First-principles data

[DD-PBE0 on HSE06 geometries] wurtzite GaN, Li–Sn defect pair (Li_Ga–Sn_Ga), charge 0, spin 1/2, about C1 symmetry, nucleus: Ga with 4 N at 1.93 to 1.95 Å, 1.94 Å from the atom with the most spin (remark: the isotropic part lacks core polarization): Fermi contact term for ⁶⁹Ga = -98.0 MHz, Ga-69 dipolar hyperfine constant A_dip (A∥ = A_iso + 2A_dip) = -0.99 MHz
[r2SCAN on HSE06 geometries] β-Ga2O3 [C2/m], Tc on Ga's site, charge +2, spin 1, on the Ga site with 6 O at a mean 2.00 Å, about C1 symmetry, nucleus: Ga with 6 O at 1.91 to 2.18 Å, 3.17 Å from the atom with the most spin (remark: the isotropic part lacks core polarization; in a test radical the isotropic part was over 25% off the all-electron value): Fermi contact term for ⁶⁹Ga = 38.5 MHz, Ga-69 dipolar hyperfine constant A_dip (A∥ = A_iso + 2A_dip) = 1.55 MHz